Calculations on Pt2SSeTe2 (Pm) (+2% biaxial strain parallel to (001), zero out-of-plane strain) with rev-vdW-DF2 yield an average nearest-neighbour interatomic distance of 2.581 angstrom, a shortest S nearest-neighbour distance of 2.488 angstrom and a maximum first-shell S–neighbour separation r_max of 2.538 angstrom.

Calculations on InAl2AsBi2 (Cm) (on the lattice of InAl2AsSb2) with PBEsol yield an average nearest-neighbour interatomic distance of 2.546 angstrom and an average Bi-site bond length (4 nearest neighbors) of 2.733 angstrom.

Calculations on magnesium zinc scandium oxide (MgZnSc4O8) (F-43m) (in the MgZnIn4O8 lattice) with PBEsol yield an average nearest-neighbour interatomic distance of 2.109 angstrom and an average Sc-site bond length (6 nearest neighbors) of 2.147 angstrom.

Calculations on Na4GeO3 (Cc) (in the Na4SnO3 lattice) with r²SCAN yield an average nearest-neighbour interatomic distance of 2.096 angstrom and an average Ge-site bond length (3 nearest neighbors) of 1.860 angstrom.

With PBEsol, we obtain for Ge3Si (R-3m) (+3% biaxial strain in the (0001) plane, other dimensions held) an average nearest-neighbour interatomic distance of 2.451 angstrom, a shortest Ge nearest-neighbour distance of 2.426 angstrom and a maximum first-shell Ge–neighbour separation r_max of 2.493 angstrom.

With PBE, we obtain for barium magnesium boride (BaMgB8) (Pmn2_1) (in the CaMgB8 lattice) an average nearest-neighbour interatomic distance of 1.870 angstrom and an average Ba-site bond length (15 nearest neighbors) of 2.805 angstrom.

With PBE, we obtain for Cd2PCl (P3m1) (in the Cd2AsCl lattice) an average nearest-neighbour interatomic distance of 2.602 angstrom and an average P-site bond length (4 nearest neighbors) of 2.576 angstrom.

With PBEsol, we obtain for a sheet of GaSbSeTe2 an average nearest-neighbour interatomic distance of 2.823 angstrom, a distance between the outermost atomic planes of 6.593 angstrom, an a of 4.033 angstrom and an average Ga-site bond length (6 nearest neighbors) of 2.777 angstrom.

With PBE, we obtain for manganese vanadium nitride (MnVN2) (R-3m) (-3% [11-20] uniaxial strain, lateral dimensions fixed) an average nearest-neighbour interatomic distance of 2.023 angstrom, a shortest V nearest-neighbour distance of 2.041 angstrom and a maximum first-shell V–neighbour separation r_max of 2.068 angstrom.

Calculations on Ta2PSbS2 (Cm) (+2.25% shear strain between [010] and [100]) with PBE yield an average nearest-neighbour interatomic distance of 2.513 angstrom, a shortest Sb nearest-neighbour distance of 2.593 angstrom and a maximum first-shell Sb–neighbour separation r_max of 3.351 angstrom.

Calculations on magnesium manganese fluoride (MgMnF4) (Cmmm) (+3% [010] uniaxial strain, lateral dimensions fixed) with PBE yield an average nearest-neighbour interatomic distance of 2.055 angstrom, a shortest Mg nearest-neighbour distance of 2.019 angstrom and a maximum first-shell Mg–neighbour separation r_max of 2.072 angstrom.

Calculations on GaGe2SbTe5 (P3m1) (on the lattice of ScGe2SbTe5) with r2SCAN+rVV10 yield an average nearest-neighbour interatomic distance of 2.918 angstrom and an average Ga-site bond length (6 nearest neighbors) of 2.928 angstrom.